Crystal	Symmetry	System	Functional	Result	measured
Na3H2F	P-3m1	-	vdW-DF-cx	shear modulus (VRH average) 23.70 GPa; Young's modulus (Voigt–Reuss–Hill average) 55.84 GPa; C11 61.29 GPa; C12 12.74 GPa; C13 12.90 GPa	-
rocksalt AlN	-	(110) biaxial strain, ε = -2%	GW (G0W0@LDA)	calculated energy band gap 5.97 eV	unstrained AlN (2H, P63mc): band gap 6.2 eV (direct)
TiIrAl5 intermetallic	P4/mmm	-	DFT (PBEsol)	atomic volume 16.0 A^3/atom	-
ordered In0.8Al0.2As	Imm2	-	DFT (PBEsol)	atomic volume 27.0 A^3/atom	-
CClF3	Cmc2_1	pressure: 8 GPa	HSE06+D3	calculated smallest valence-to-conduction band gap at the same k-point 8.773 eV	-
AuAg2 intermetallic	C2/m	(001) biaxial strain, ε = -0.75%	DFT (r2SCAN)	wavenumber of the lowest-lying optical phonon at the Brillouin zone centre (negative if imaginary) 47.13 cm-1	-
Cu3CdZn2S6	P3m1	-	DFT (r2SCAN)	density 4.501 g cm⁻³; avg. NN distance rNN 2.301 Å; cell length a 3.752 Å; c 18.95 Å; average of the 4 shortest interatomic distances from the S site 2.326 Å	-
rubidium gallium scandium oxide Rb2GaScO4	P2/m	using the K2GaScO4 cell parameters	DD-PBE0	calculated smallest valence-to-conduction band gap at the same k-point 5.886 eV	-